Simulation summary

r²SCAN gives Ce2Ni3ZnSi4 (P-4m2) a dNN(Ni–Si) of 2.32 Å, a dNN(Zn–Si) of 2.43 Å and a dNN(Ce–Si) of 3.07 Å.